| compound | case | functional | remark | E(+1/0) − E_V, with E_V of amorphous Al2O3 [eV] |
|---|---|---|---|---|
| interstitial O near the interface of amorphous Al2O3 on amorphous SiO2 | 2.6 Å into the amorphous Al2O3 from interface 1, bonded to 1 Al + 1 Si at charge +1, bonded to 1 Al + 1 Si at charge -2 | TASK | one site in one model; a metastable level in HSE06; the glass itself may hold the carrier; the defect moves or rebonds away from this site; the same calculation in HSE06 missed its lab check | 0.29 |